Zn₈Sr₇BaO₁₆ [Pm, #6], (10-1) facet
functional: r2SCAN meta-GGA
surface formation energy: 0.9 J/m2

PbSn3O8 [P2/m], (001) surface
functional: r2SCAN+rVV10
surface formation energy: 1.5 J/m2

Bi₄Sr₉Ba₃I₄Br₈ [C2, #5], (20-1) facet
functional: r2SCAN meta-GGA
surface formation energy: 0.2 J/m2

ZnBe2S3 [Cmc21], (010) surface
functional: r2SCAN+rVV10
surface formation energy: 0.7 J/m2

Y₂Si₃ [Amm2, #38], (111) facet
functional: r2SCAN+rVV10
surface formation energy: 1.2 J/m2

Nb₂TiS₆ [P3m1, #156], (0001) facet
functional: r2SCAN+rVV10
surface formation energy: 0.2 J/m2

pyrochlore Pt₂Eu₂O₇, (111) facet
functional: r2SCAN meta-GGA
surface formation energy: 1.4 J/m2

Cu2O [Ima2], (116) surface
functional: r2SCAN+U+rVV10
remark: may be polar
surface formation energy: 1.0 J/m2